Calculated properties

At the PBE+D3(BJ) level, a P-on-O substitution (site 2 of 3) in NaH$_2$AlCO$_5$ [Imma, no. 74] (1/20 substitution) shows a total spin magnetic moment of the cell of 1 μ_B and a max. atomic spin moment m$_s$ of 0.344 μ_B.

According to PBE, a Mg-on-Al substitution in ordered Ga$_{0.75}$Al$_{0.25}$N [Pmc2$_1$, no. 26] (1/4 substitution) (remark: doubtful: the moment doesn't fit the electron count, so bands are partly filled on this k-mesh) has a total spin magnetic moment of the cell of 0.506 μ_B and a max. atomic spin moment m$_s$ of 0.066 μ_B.

According to rev-vdW-DF2, Se substituting for Cl (next to 2 Zn) in MgZnCl4 [P-4m2] (12.5% Se) has a total spin magnetic moment of the cell of 1 μ_B and a max. atomic spin moment m$_s$ of 0.514 μ_B.

According to revPBE, a La-on-Ba substitution in rhombohedral BaTiO$_3$ [R3m, no. 160] (25% La doping) (remark: doubtful) has a total spin magnetic moment of the cell of 0.252 μ_B and a max. atomic spin moment m$_s$ of 0.051 μ_B.

At the PBEsol level, neutral interstitial H in rutile MnF$_2$ (24 atoms/cell) (remark: doubtful: the cell's symmetry or starting geometry may have kept it from a lower structure) shows a total spin magnetic moment of the cell of 0.247 μ_B.

According to SCAN, a Bi-on-Pb substitution in ordered PbZr$_{0.5}$Ti$_{0.5}$O$_3$ [I4mm, no. 107] (25% Bi doping) (remark: doubtful) has a total spin magnetic moment of the cell of 0.251 μ_B and a max. atomic spin moment m$_s$ of 0.415 μ_B.

According to LDA, a neutral W antisite on the S site (next to 3 Mo) in ordered W$_{0.5}$Mo$_{0.5}$S$_2$ [P-6m2, no. 187] (24 atoms/cell) has a total spin magnetic moment of the cell of 2 μ_B and a max. atomic spin moment m$_s$ of 1.403 μ_B.

According to PBEsol, a neutral native Te interstitial in CdMnTe$_2$ [Cm, no. 8] (32 atoms/cell) has a total spin magnetic moment of the cell of 0.000 μ_B and a max. atomic spin moment m$_s$ of 4.103 μ_B.

According to PBE+D3(BJ), an As-on-S substitution in Zr$_3$S$_2$Se$_4$ [P-3m1, no. 164] (1/8 substitution) (remark: doubtful) has a total spin magnetic moment of the cell of 0.317 μ_B and a max. atomic spin moment m$_s$ of 0.043 μ_B.

According to PBEsol, neutral interstitial H in ordered Cd$_{0.5}$Mg$_{0.5}$S$_{0.5}$Se$_{0.5}$ [R3m, no. 160] (28 atoms/cell) (remark: doubtful) has a total spin magnetic moment of the cell of 0.092 μ_B and a max. atomic spin moment m$_s$ of 0.015 μ_B.

According to PBE, a neutral O vacancy defect (site 2 of 4) in ordered Hf$_{0.25}$Zr$_{0.5}$Ti$_{0.25}$O$_2$ [Cmm2, no. 35] (24 atoms/cell) has a total spin magnetic moment of the cell of 0.000 μ_B and a max. atomic spin moment m$_s$ of 0.000 μ_B.

According to LDA, a neutral Ga vacancy defect in wurtzite GaP [P6$_3$mc, no. 186] (biaxial ε$_∥$ = -1.5% on (0001), 36 atoms/cell) (remark: doubtful) has a total spin magnetic moment of the cell of 0.215 μ_B and a max. atomic spin moment m$_s$ of 0.025 μ_B.

At the r2SCAN level, a neutral N vacancy defect (site 6 of 6) in ordered Ga$_{0.5}$Al$_{0.5}$N [P3m1, no. 156] (48 atoms/cell) (remark: doubtful) shows a total spin magnetic moment of the cell of 0.125 μ_B and a max. atomic spin moment m$_s$ of 0.006 μ_B.

At the PBE level, a neutral Sn vacancy in cubic BaSnO3 [Pm-3m] (40-atom cell) (remark: doubtful: the moment doesn't fit the electron count, so bands are partly filled on this k-mesh) shows a total spin magnetic moment of the cell of 3.333 μ_B and a max. atomic spin moment m$_s$ of 0.270 μ_B.

According to SCAN, neutral interstitial O in rutile-type NiF$_2$ (24 atoms/cell) has a total spin magnetic moment of the cell of 0.000 μ_B and a max. atomic spin moment m$_s$ of 1.750 μ_B.

According to PBE+D3(BJ), P substituting for O in anatase-type SnO2 [I41/amd] (1 in 20) has a total spin magnetic moment of the cell of 1 μ_B and a max. atomic spin moment m$_s$ of 0.385 μ_B.

At the PBEsol level, a neutral Ga vacancy defect in ordered Sc$_{0.5}$Ga$_{0.5}$N [Pmmn, no. 59] (32 atoms/cell) (remark: doubtful) shows a total spin magnetic moment of the cell of 0.125 μ_B and a max. atomic spin moment m$_s$ of 0.017 μ_B.

At the revTPSS level, Bi substituting for Sn (next to 3 S and 3 Se) in a sheet of Sn3S2Se4 (1 in 9) (remark: doubtful) shows a total spin magnetic moment of the cell of 0.500 μ_B and a max. atomic spin moment m$_s$ of 0.044 μ_B.

According to PBE, a S-on-N substitution in Li$_2$CN$_2$ [I4/mmm, no. 139] (1/18 substitution) (remark: doubtful: the moment doesn't fit the electron count, so bands are partly filled on this k-mesh) has a total spin magnetic moment of the cell of 0.852 μ_B and a max. atomic spin moment m$_s$ of 0.132 μ_B.

According to PBEsol, a neutral N vacancy defect in gamma-Sn$_3$N$_4$ (28 atoms/cell) (remark: doubtful) has a total spin magnetic moment of the cell of 0.333 μ_B and a max. atomic spin moment m$_s$ of 0.042 μ_B.

At the r2SCAN level, N substituting for O (next to 1 Hf, 1 Ti and 1 Zr) in Hf2ZrTiO8 [C222] (1 in 32) shows a total spin magnetic moment of the cell of 1 μ_B and a max. atomic spin moment m$_s$ of 0.591 μ_B.

According to HSE06, Si substituting for N (site 6 of 6) in InAl5N6 [P3m1] (1 in 24) (remark: doubtful) has a total spin magnetic moment of the cell of 0.011 μ_B and a max. atomic spin moment m$_s$ of 0.002 μ_B.

According to PBE+D3(BJ), a neutral Cl vacancy defect in alpha-MgCl$_2$ [R-3m, no. 166] (36 atoms/cell) has a total spin magnetic moment of the cell of 1.001 μ_B and a max. atomic spin moment m$_s$ of 0.034 μ_B.

At the PBE level, a Ga-on-Mg substitution (site 2 of 2) in Mg$_2$B$_2$O$_5$ [P-1, no. 2] (12.5% Ga doping) shows a total spin magnetic moment of the cell of 0.936 μ_B.